LiTl2ZnScTe4 (space group R3m), temperature: 600, bands: hse06, carriers: holes, doping: 19 by AMSET without the carriers' screening of phonons (r²SCAN's bands fitted to HSE06's, with spin-orbit coupling) → Seebeck coefficient with 10¹⁹ holes per cm³ at 600 K by AMSET 213 μV/K, peak power factor with holes at 600 K by AMSET 3.3 μW/(cm K²), peak power factor with holes at 600 K by AMSET along the best axis 4.8 μW/(cm K²), ratio of the best axis's peak power factor with holes at 600 K by AMSET to the worst axis's at that doping 1.9, peak figure of merit with holes at 600 K for an assumed lattice 0.17
beta-ruthenium tetraphosphide, temperature: 600, bands: hse06, carriers: holes, doping: 19 by AMSET without the carriers' screening of phonons (r²SCAN's bands fitted to HSE06's, with spin-orbit coupling) → Seebeck coefficient with 10¹⁹ holes per cm³ at 600 K by AMSET 475 μV/K, peak power factor with holes at 600 K by AMSET 41.9 μW/(cm K²), peak power factor with holes at 600 K by AMSET along the best axis 80.0 μW/(cm K²), ratio of the best axis's peak power factor with holes at 600 K by AMSET to the worst axis's at that doping 4.2, peak figure of merit with holes at 600 K for an assumed lattice 1.48
Cu3VTe4 (space group P-43m), temperature: 600, bands: hse06, carriers: holes, doping: 19 by AMSET without the carriers' screening of phonons (r²SCAN's bands fitted to HSE06's, with spin-orbit coupling) → Seebeck coefficient with 10¹⁹ holes per cm³ at 600 K by AMSET 380 μV/K, peak power factor with holes at 600 K by AMSET 35.0 μW/(cm K²), peak power factor with holes at 600 K by AMSET along the best axis 35.0 μW/(cm K²), ratio of the best axis's peak power factor with holes at 600 K by AMSET to the worst axis's at that doping 1.0, peak figure of merit with holes at 600 K for an assumed lattice 1.14
CdSbAs (space group I2₁2₁2₁), temperature: 600, bands: hse06, carriers: holes, doping: 19 by AMSET without the carriers' screening of phonons (r²SCAN's bands fitted to HSE06's, with spin-orbit coupling) → Seebeck coefficient with 10¹⁹ holes per cm³ at 600 K by AMSET 264 μV/K, peak power factor with holes at 600 K by AMSET 17.8 μW/(cm K²), peak power factor with holes at 600 K by AMSET along the best axis 21.3 μW/(cm K²), ratio of the best axis's peak power factor with holes at 600 K by AMSET to the worst axis's at that doping 1.3, peak figure of merit with holes at 600 K for an assumed lattice 0.47
Hg2GeTe4 (space group I-4), temperature: 600, bands: hse06, carriers: holes, doping: 19 by AMSET without the carriers' screening of phonons (r²SCAN's bands fitted to HSE06's, with spin-orbit coupling) → Seebeck coefficient with 10¹⁹ holes per cm³ at 600 K by AMSET 302 μV/K, peak power factor with holes at 600 K by AMSET 13.7 μW/(cm K²), peak power factor with holes at 600 K by AMSET along the best axis 14.4 μW/(cm K²), ratio of the best axis's peak power factor with holes at 600 K by AMSET to the worst axis's at that doping 1.1, peak figure of merit with holes at 600 K for an assumed lattice 0.49
CuSbTe2 (space group Pnma), temperature: 600, bands: hse06, carriers: holes, doping: 19 by AMSET without the carriers' screening of phonons (r²SCAN's bands fitted to HSE06's, with spin-orbit coupling) → Seebeck coefficient with 10¹⁹ holes per cm³ at 600 K by AMSET 424 μV/K, peak power factor with holes at 600 K by AMSET 14.5 μW/(cm K²), peak power factor with holes at 600 K by AMSET along the best axis 28.8 μW/(cm K²), ratio of the best axis's peak power factor with holes at 600 K by AMSET to the worst axis's at that doping 6.8, peak figure of merit with holes at 600 K for an assumed lattice 0.58
GaSi₂AsTe₆ (space group R3), temperature: 600, bands: hse06, carriers: holes, doping: 19 by AMSET without the carriers' screening of phonons (r²SCAN's bands fitted to HSE06's, with spin-orbit coupling) → Seebeck coefficient with 10¹⁹ holes per cm³ at 600 K by AMSET 453 μV/K, peak power factor with holes at 600 K by AMSET 15.2 μW/(cm K²), peak power factor with holes at 600 K by AMSET along the best axis 18.2 μW/(cm K²), ratio of the best axis's peak power factor with holes at 600 K by AMSET to the worst axis's at that doping 1.9, peak figure of merit with holes at 600 K for an assumed lattice 0.71
copper(I) sulfide (Cu₂S) (space group P4₃2₁2), temperature: 600, bands: hse06, carriers: holes, doping: 19 by AMSET without the carriers' screening of phonons (r²SCAN's bands fitted to HSE06's, with spin-orbit coupling) → Seebeck coefficient with 10¹⁹ holes per cm³ at 600 K by AMSET 570 μV/K, peak power factor with holes at 600 K by AMSET 37.4 μW/(cm K²), peak power factor with holes at 600 K by AMSET along the best axis 53.0 μW/(cm K²), ratio of the best axis's peak power factor with holes at 600 K by AMSET to the worst axis's at that doping 6.6, peak figure of merit with holes at 600 K for an assumed lattice 1.20
ordered Mg₀.₇₅Cd₀.₂₅Sb₂ (space group C222) by AMSET without the carriers' screening of phonons (r²SCAN's bands fitted to HSE06's, with spin-orbit coupling) → Seebeck coefficient with 10¹⁹ holes per cm³ at 600 K by AMSET 457 μV/K, rate at which polar phonons scatter holes in the pure crystal at 600 K 63.0 per ps
CuAuGa₂Te₄ (space group Pc), temperature: 600, bands: hse06, carriers: holes, doping: 19 by AMSET without the carriers' screening of phonons (r²SCAN's bands fitted to HSE06's, with spin-orbit coupling) → Seebeck coefficient with 10¹⁹ holes per cm³ at 600 K by AMSET 346 μV/K, peak power factor with holes at 600 K by AMSET 22.7 μW/(cm K²), peak power factor with holes at 600 K by AMSET along the best axis 25.2 μW/(cm K²), ratio of the best axis's peak power factor with holes at 600 K by AMSET to the worst axis's at that doping 1.2, peak figure of merit with holes at 600 K for an assumed lattice 0.78
Fe₂ZnGa₄Ge (space group Pnnm), temperature: 600, bands: hse06, carriers: holes, doping: 19 by AMSET without the carriers' screening of phonons (r²SCAN's bands fitted to HSE06's, with spin-orbit coupling) → Seebeck coefficient with 10¹⁹ holes per cm³ at 600 K by AMSET 436 μV/K, peak power factor with holes at 600 K by AMSET 40.3 μW/(cm K²), peak power factor with holes at 600 K by AMSET along the best axis 68.4 μW/(cm K²), ratio of the best axis's peak power factor with holes at 600 K by AMSET to the worst axis's at that doping 25.2, peak figure of merit with holes at 600 K for an assumed lattice 1.40
CdTe₃ (space group C2/c), temperature: 600, bands: hse06, carriers: holes, doping: 19 by AMSET without the carriers' screening of phonons (r²SCAN's bands fitted to HSE06's, with spin-orbit coupling) → Seebeck coefficient with 10¹⁹ holes per cm³ at 600 K by AMSET 318 μV/K, peak power factor with holes at 600 K by AMSET 14.9 μW/(cm K²), peak power factor with holes at 600 K by AMSET along the best axis 16.2 μW/(cm K²), ratio of the best axis's peak power factor with holes at 600 K by AMSET to the worst axis's at that doping 1.2, peak figure of merit with holes at 600 K for an assumed lattice 0.66
Rb₂TlGaSn₄ (space group Cc), temperature: 600, bands: hse06, carriers: holes, doping: 19 by AMSET without the carriers' screening of phonons (r²SCAN's bands fitted to HSE06's, with spin-orbit coupling) → Seebeck coefficient with 10¹⁹ holes per cm³ at 600 K by AMSET 330 μV/K, peak power factor with holes at 600 K by AMSET 39.1 μW/(cm K²), peak power factor with holes at 600 K by AMSET along the best axis 48.2 μW/(cm K²), ratio of the best axis's peak power factor with holes at 600 K by AMSET to the worst axis's at that doping 1.8, peak figure of merit with holes at 600 K for an assumed lattice 1.10
TlCu₂TaTe₄ (space group C2), temperature: 600, bands: hse06, carriers: holes, doping: 19 by AMSET (r²SCAN's bands fitted to HSE06's, with spin-orbit coupling) → Seebeck coefficient with 10¹⁹ holes per cm³ at 600 K by AMSET 413 μV/K, peak power factor with holes at 600 K by AMSET 20.0 μW/(cm K²), peak power factor with holes at 600 K by AMSET along the best axis 31.3 μW/(cm K²), ratio of the best axis's peak power factor with holes at 600 K by AMSET to the worst axis's at that doping 3.1, peak figure of merit with holes at 600 K for an assumed lattice 0.72
LiCuAsP3 (space group P21), temperature: 600, bands: hse06, carriers: holes, doping: 19 by AMSET without the carriers' screening of phonons (r²SCAN's bands fitted to HSE06's, with spin-orbit coupling) → Seebeck coefficient with 10¹⁹ holes per cm³ at 600 K by AMSET 474 μV/K, peak power factor with holes at 600 K by AMSET 60.7 μW/(cm K²), peak power factor with holes at 600 K by AMSET along the best axis 77.0 μW/(cm K²), ratio of the best axis's peak power factor with holes at 600 K by AMSET to the worst axis's at that doping 2.4, peak figure of merit with holes at 600 K for an assumed lattice 1.93
SbSiTe₃ (space group R3̄), temperature: 600, bands: hse06, carriers: holes, doping: 19 by AMSET without the carriers' screening of phonons (r²SCAN's bands fitted to HSE06's, with spin-orbit coupling) → Seebeck coefficient with 10¹⁹ holes per cm³ at 600 K by AMSET 444 μV/K, peak power factor with holes at 600 K by AMSET 18.0 μW/(cm K²), peak power factor with holes at 600 K by AMSET along the best axis 22.0 μW/(cm K²), ratio of the best axis's peak power factor with holes at 600 K by AMSET to the worst axis's at that doping 2.6, peak figure of merit with holes at 600 K for an assumed lattice 0.72
HgInAlTe4 (space group I-4), temperature: 600, bands: hse06, carriers: holes, doping: 19 by AMSET without the carriers' screening of phonons (r²SCAN's bands fitted to HSE06's, with spin-orbit coupling) → Seebeck coefficient with 10¹⁹ holes per cm³ at 600 K by AMSET 250 μV/K, peak power factor with holes at 600 K by AMSET 6.5 μW/(cm K²), peak power factor with holes at 600 K by AMSET along the best axis 7.7 μW/(cm K²), ratio of the best axis's peak power factor with holes at 600 K by AMSET to the worst axis's at that doping 1.2, peak figure of merit with holes at 600 K for an assumed lattice 0.21
gallium(III) telluride (Ga₂Te₃) (space group Cc) by AMSET without the carriers' screening of phonons (r²SCAN's bands fitted to HSE06's, with spin-orbit coupling) → Seebeck coefficient with 10¹⁹ holes per cm³ at 600 K by AMSET 296 μV/K, rate at which polar phonons scatter holes in the pure crystal at 600 K 81.4 per ps, share of polar phonons in the pure crystal's scattering of holes at 600 K 90 %, conductivity with 10¹⁹ holes per cm³ at 600 K by AMSET 55 S/cm
NaHg₂InTe₄ (space group I4̄), temperature: 600, bands: hse06, carriers: holes, doping: 19 by AMSET without the carriers' screening of phonons (r²SCAN's bands fitted to HSE06's, with spin-orbit coupling) → Seebeck coefficient with 10¹⁹ holes per cm³ at 600 K by AMSET 391 μV/K, peak power factor with holes at 600 K by AMSET 8.2 μW/(cm K²), peak power factor with holes at 600 K by AMSET along the best axis 8.4 μW/(cm K²), ratio of the best axis's peak power factor with holes at 600 K by AMSET to the worst axis's at that doping 1.0, peak figure of merit with holes at 600 K for an assumed lattice 0.38
BaAgP (space group P6₃/mmc), temperature: 600, bands: hse06, carriers: holes, doping: 19 by AMSET without the carriers' screening of phonons (r²SCAN's bands fitted to HSE06's, with spin-orbit coupling) → Seebeck coefficient with 10¹⁹ holes per cm³ at 600 K by AMSET 278 μV/K, peak power factor with holes at 600 K by AMSET 11.6 μW/(cm K²), peak power factor with holes at 600 K by AMSET along the best axis 16.3 μW/(cm K²), ratio of the best axis's peak power factor with holes at 600 K by AMSET to the worst axis's at that doping 7.6, peak figure of merit with holes at 600 K for an assumed lattice 0.49
ordered SnTe₀.₂S₀.₈ (space group Cmc2₁), temperature: 600, bands: hse06, carriers: holes, doping: 19 by AMSET without the carriers' screening of phonons (r²SCAN's bands fitted to HSE06's, with spin-orbit coupling) → Seebeck coefficient with 10¹⁹ holes per cm³ at 600 K by AMSET 327 μV/K, peak power factor with holes at 600 K by AMSET 11.7 μW/(cm K²), peak power factor with holes at 600 K by AMSET along the best axis 13.6 μW/(cm K²), ratio of the best axis's peak power factor with holes at 600 K by AMSET to the worst axis's at that doping 1.4, peak figure of merit with holes at 600 K for an assumed lattice 0.51
CaPb₃Te₄ (space group Pm3̄m), temperature: 600, bands: hse06, carriers: holes, doping: 19 by AMSET without the carriers' screening of phonons (r²SCAN's bands fitted to HSE06's, with spin-orbit coupling) → Seebeck coefficient with 10¹⁹ holes per cm³ at 600 K by AMSET 224 μV/K, peak power factor with holes at 600 K by AMSET 24.9 μW/(cm K²), peak power factor with holes at 600 K by AMSET along the best axis 24.9 μW/(cm K²), ratio of the best axis's peak power factor with holes at 600 K by AMSET to the worst axis's at that doping 1.0, peak figure of merit with holes at 600 K for an assumed lattice 0.46
CuGaSi₂As₄ (space group I4̄2m), temperature: 600, bands: hse06, carriers: holes, doping: 19 by AMSET without the carriers' screening of phonons (r²SCAN's bands fitted to HSE06's, with spin-orbit coupling) → Seebeck coefficient with 10¹⁹ holes per cm³ at 600 K by AMSET 356 μV/K, peak power factor with holes at 600 K by AMSET 62.9 μW/(cm K²), peak power factor with holes at 600 K by AMSET along the best axis 65.4 μW/(cm K²), ratio of the best axis's peak power factor with holes at 600 K by AMSET to the worst axis's at that doping 1.1, peak figure of merit with holes at 600 K for an assumed lattice 1.57
YRhTe (space group F4̄3m), temperature: 600, bands: hse06, carriers: holes, doping: 19 by AMSET without the carriers' screening of phonons (r²SCAN's bands fitted to HSE06's, with spin-orbit coupling) → Seebeck coefficient with 10¹⁹ holes per cm³ at 600 K by AMSET 284 μV/K, peak power factor with holes at 600 K by AMSET 28.3 μW/(cm K²), peak power factor with holes at 600 K by AMSET along the best axis 28.3 μW/(cm K²), ratio of the best axis's peak power factor with holes at 600 K by AMSET to the worst axis's at that doping 1.0, peak figure of merit with holes at 600 K for an assumed lattice 0.92
Sr₂PtAs₂ (space group Cmc2₁), temperature: 600, bands: hse06, carriers: holes, doping: 19 by AMSET without the carriers' screening of phonons (r²SCAN's bands fitted to HSE06's, with spin-orbit coupling) → Seebeck coefficient with 10¹⁹ holes per cm³ at 600 K by AMSET 392 μV/K, peak power factor with holes at 600 K by AMSET 6.9 μW/(cm K²), peak power factor with holes at 600 K by AMSET along the best axis 18.2 μW/(cm K²), ratio of the best axis's peak power factor with holes at 600 K by AMSET to the worst axis's at that doping 1000, peak figure of merit with holes at 600 K for an assumed lattice 0.32
CuAu₃Ga₂Al₂Te₈ (space group P4̄), temperature: 600, bands: hse06, carriers: holes, doping: 19 by AMSET without the carriers' screening of phonons (r²SCAN's bands fitted to HSE06's, with spin-orbit coupling) → Seebeck coefficient with 10¹⁹ holes per cm³ at 600 K by AMSET 342 μV/K, peak power factor with holes at 600 K by AMSET 18.6 μW/(cm K²), peak power factor with holes at 600 K by AMSET along the best axis 19.5 μW/(cm K²), ratio of the best axis's peak power factor with holes at 600 K by AMSET to the worst axis's at that doping 1.2, peak figure of merit with holes at 600 K for an assumed lattice 0.70
KBiTe₂ (space group R3̄m), temperature: 600, bands: hse06, carriers: holes, doping: 19 by AMSET without the carriers' screening of phonons (r²SCAN's bands fitted to HSE06's, with spin-orbit coupling) → Seebeck coefficient with 10¹⁹ holes per cm³ at 600 K by AMSET 535 μV/K, peak power factor with holes at 600 K by AMSET 7.2 μW/(cm K²), peak power factor with holes at 600 K by AMSET along the best axis 10.2 μW/(cm K²), ratio of the best axis's peak power factor with holes at 600 K by AMSET to the worst axis's at that doping 8.5, peak figure of merit with holes at 600 K for an assumed lattice 0.37
Hg₂Ni₃O₈ (space group C2/m), temperature: 600, bands: hse06, carriers: holes, doping: 19 by AMSET without the carriers' screening of phonons (r²SCAN's bands fitted to HSE06's, with spin-orbit coupling) → Seebeck coefficient with 10¹⁹ holes per cm³ at 600 K by AMSET 546 μV/K, peak power factor with holes at 600 K by AMSET 8.7 μW/(cm K²), peak power factor with holes at 600 K by AMSET along the best axis 13.1 μW/(cm K²), ratio of the best axis's peak power factor with holes at 600 K by AMSET to the worst axis's at that doping 8.3, peak figure of merit with holes at 600 K for an assumed lattice 0.43
HgZnTe2 (space group R3m), temperature: 600, bands: hse06, carriers: holes, doping: 19 by AMSET without the carriers' screening of phonons (r²SCAN's bands fitted to HSE06's, with spin-orbit coupling) → Seebeck coefficient with 10¹⁹ holes per cm³ at 600 K by AMSET 292 μV/K, peak power factor with holes at 600 K by AMSET 11.5 μW/(cm K²), peak power factor with holes at 600 K by AMSET along the best axis 13.5 μW/(cm K²), ratio of the best axis's peak power factor with holes at 600 K by AMSET to the worst axis's at that doping 1.8, peak figure of merit with holes at 600 K for an assumed lattice 0.38
Ru₂InGa₄Al (space group Pnnm), temperature: 600, bands: hse06, carriers: holes, doping: 19 by AMSET without the carriers' screening of phonons (r²SCAN's bands fitted to HSE06's, with spin-orbit coupling) → Seebeck coefficient with 10¹⁹ holes per cm³ at 600 K by AMSET 279 μV/K, peak power factor with holes at 600 K by AMSET 16.9 μW/(cm K²), peak power factor with holes at 600 K by AMSET along the best axis 21.9 μW/(cm K²), ratio of the best axis's peak power factor with holes at 600 K by AMSET to the worst axis's at that doping 3.0, peak figure of merit with holes at 600 K for an assumed lattice 0.65
CuAu-type silver indium sulfide, temperature: 600, bands: hse06, carriers: holes, doping: 19 by AMSET without the carriers' screening of phonons (r²SCAN's bands fitted to HSE06's, with spin-orbit coupling) → Seebeck coefficient with 10¹⁹ holes per cm³ at 600 K by AMSET 456 μV/K, peak power factor with holes at 600 K by AMSET 10.7 μW/(cm K²), peak power factor with holes at 600 K by AMSET along the best axis 12.6 μW/(cm K²), ratio of the best axis's peak power factor with holes at 600 K by AMSET to the worst axis's at that doping 1.9, peak figure of merit with holes at 600 K for an assumed lattice 0.45
ordered CdAs₀.₂₅P₀.₇₅ (space group P2₁), temperature: 600, bands: hse06, carriers: holes, doping: 19 by AMSET without the carriers' screening of phonons (r²SCAN's bands fitted to HSE06's, with spin-orbit coupling) → Seebeck coefficient with 10¹⁹ holes per cm³ at 600 K by AMSET 361 μV/K, peak power factor with holes at 600 K by AMSET 18.5 μW/(cm K²), peak power factor with holes at 600 K by AMSET along the best axis 22.3 μW/(cm K²), ratio of the best axis's peak power factor with holes at 600 K by AMSET to the worst axis's at that doping 1.5, peak figure of merit with holes at 600 K for an assumed lattice 0.69